{"compound": "Pm2TbIn3Se6", "space_group": "C2/m", "method": "r²SCAN+rVV10 shifted to the HSE06 gap", "n∞": 2.93, "high-frequency dielectric constant": 8.59, "refractive index at 589 nm": 3.42, "optical anisotropy Δn in the long-wavelength limit": 0.151, "birefringence at a wavelength of 589 nm": 0.369, "lowest photon energy with direct absorption coefficient α_dir ≥ 1 μm⁻¹ [eV]": 2.00}
{"compound": "monoclinic La₆As₂Se₃S", "space_group": "C2/m, no. 12", "method": "r²SCAN+rVV10", "average Bader volume per La atom [Å^3]": 23.2, "average Bader volume per As atom [Å^3]": 34.1, "average Bader volume per Se atom [Å^3]": 33.5, "average Bader volume per S atom [Å^3]": 29.3}
{"compound": "trigonal sodium chromium tin fluoride (NaCrSnF₆)", "space_group": "P3̄1c, no. 163", "method": "HSE", "calculated smallest direct gap [eV]": 4.55, "calculated Eg^SOC [eV]": 4.40}
{"compound": "monoclinic thallium aluminum thorium sulfide (TlAlThS₄)", "space_group": "P2₁/m, no. 11", "method": "r²SCAN+rVV10 shifted to the HSE06 gap", "index of refraction at 589 nm along a principal axis tilted 45° from a": 2.54, "refractive index for 589 nm light polarised parallel to the b-axis": 2.57, "refractive index at 26° from [001] at a wavelength of 589 nm": 2.57}